Calculations on the N-Si pair (N_O–Si_Hf) in ordered Hf0.5Zr0.5O2 in Pc (polar orthorhombic phase, Hf and Zr in alternate (001) planes, charge +2, spin 1/2, on the O site with 2 Hf and 2 Zr at a mean 2.19 Å, about C1 symmetry, nucleus: O with 1 Hf at 2.07 Å and 2 Zr at 2.11 to 2.18 Å, 2.51 Å from the atom with the most spin) with HSE06 hybrid DFT yield an isotropic part of the ¹⁷O hyperfine tensor of -25.9 MHz, a ¹⁷O anisotropic HFCC A_aniso (A∥ = A_iso + 2A_aniso) of -9.91 MHz, an electric quadrupole interaction constant eQV_zz/h of O-17 of 1.11 MHz, a η of 0.67, a ∫(ρ↑ − ρ↓) dV over the atom's Voronoi cell of 0.057 electrons and a s contribution to the site's PAW-sphere spin magnetisation of 0.003 electrons.

Calculations on Zn on Al's site next to Zn on Al's site in alpha-Al2O3 in R-3c (charge 0, spin 1, about Ci symmetry, nucleus: O with 3 Al at 1.83 to 1.94 Å and 1 Zn at 1.91 Å, 3.01 Å from the atom with the most spin, mean of 2 alike) with r²SCAN on HSE06 geometries (remark: HSE06, which gave the structure, may spread the hole too far; in a test radical the isotropic part was over 25% off the all-electron value) yield an isotropic part of the ¹⁷O hyperfine tensor of -5.87 MHz and a ¹⁷O anisotropic HFCC A_aniso (A∥ = A_iso + 2A_aniso) of -5.49 MHz.

With r²SCAN on HSE06 geometries, we obtain for the La-La pair (La_Zr–La_Zr) in m-ZrO2 (charge -1, spin 1/2, about C1 symmetry, nucleus: O with 2 Zr at 2.09 to 2.15 Å and 2 La at 2.39 to 2.40 Å, 2.52 Å from the atom with the most spin) (remark: this charge is never the stable one; in a test radical the isotropic part was over 25% off the all-electron value) an isotropic part of the ¹⁷O hyperfine tensor of -10.0 MHz and a ¹⁷O anisotropic HFCC A_aniso (A∥ = A_iso + 2A_aniso) of -10.9 MHz.

With PBEsol on HSE06 geometries, we obtain for the Nb-Zr pair (Nb_Hf–Zr_Hf) in monoclinic HfO2 (charge -1, spin 1, about C1 symmetry, nucleus: O with 3 Hf at 2.12 to 2.23 Å and 1 Nb at 2.22 Å, 2.22 Å from the atom with the most spin) an isotropic part of the ¹⁷O hyperfine tensor of 0.87 MHz, a ¹⁷O anisotropic HFCC A_aniso (A∥ = A_iso + 2A_aniso) of -2.32 MHz, an electric quadrupole interaction constant eQV_zz/h of O-17 of -1.10 MHz and a ∫(ρ↑ − ρ↓) dV over the atom's Voronoi cell of 0.062 electrons.

With PBEsol on HSE06 geometries, we obtain for the Ge-vacancy pair (Ge_Y–V_O) in cubic Y2O3 (charge 0, spin 1/2, on the Y site with 6 O at a mean 2.28 Å, about C1 symmetry, nucleus: O with 1 Ge at 1.92 Å and 3 Y at 2.32 to 2.43 Å, 1.92 Å from the atom with the most spin) (remark: this charge is never the stable one) an isotropic part of the ¹⁷O hyperfine tensor of -7.90 MHz, a ¹⁷O anisotropic HFCC A_aniso (A∥ = A_iso + 2A_aniso) of -6.95 MHz, an electric quadrupole interaction constant eQV_zz/h of O-17 of -2.87 MHz and a ∫(ρ↑ − ρ↓) dV over the atom's Voronoi cell of 0.044 electrons.